crystal  symmetry  system  method  remark  result
cubic double perovskite strontium aluminum niobate  -  -1% biaxial strain in the (001) plane  HSE06  -  theoretical lowest direct bandgap 4.578 eV; E(ε) − E(0) 2.804 meV per atom; half-trace of the in-plane stress tensor (compression negative) -3.636 GPa
CaMgPd2Ga2  P-3m1  -  PET-OMAD-S (machine-learned potential)  -  frequency of the lowest Γ-point optical mode (negative values denote imaginary frequencies) 54.68 cm⁻¹
orthorhombic copper germanium selenide  No. 44  -1% biaxial strain in the (001) plane  PBEsol  -  density of electronic states g(E) within roughly 0.2 eV on either side of the Fermi level 0.144 states/eV per atom; E(ε) − E(0) 0.999 meV per atom; half-trace of the in-plane stress tensor (compression negative) -0.781 GPa
SrIr2O6  No. 162  -  M06-SX  -  maximum local spin moment 0.001 μB
B2Si3GeP2  No. 5  -  PBEsol  -  atomic volume 15.5 Å³/atom
Al3GaSb2Bi2  No. 42  -  MS0  doubtful  electron effective mass m* 0.10 m0
Ba2InAsO6  No. 225  -  r²SCAN  -  mass density 7.068 g/cm³; mean distance to the closest neighbouring atom 2.095 Å; lattice parameter along the a axis 8.075 Å; average distance from the As site to its 6 nearest neighbors 1.866 Å
Ge4S3Se3Te2  No. 156  -  v2-sregTM  -  density of electronic states g(E) within roughly 0.4 eV on either side of the Fermi level 0.423 states/eV per atom
In2Al2SeTe3  No. 156  -  vdW-DF  -  E_form -0.49 eV/atom
GdCo2Si2  No. 123  on the lattice of GdIr2Si2  PBEsol  -  density of electronic states g(E) within roughly 0.4 eV on either side of the Fermi level 0.792 states/eV per atom; spin polarisation near the Fermi level 13.66 %; Γ-point frequency of the computational cell's topmost phonon branch 338.8 cm⁻¹; maximum local spin moment 7.022 μB
RbScGeCl6  No. 149  -  BLYP  -  E_form -1.78 eV/atom
Mo3WO12  P1  -  HISS+SOC  -  theoretical electronic band gap 3.43 eV